DFT results

1. Cd2Cu4Si2Te3S5 (#6): PBEsol mixing enthalpy with respect to Pmn21 Cu2CdSiS4 and Pmn21 Cu2CdSiTe4 51.69 meV atom⁻¹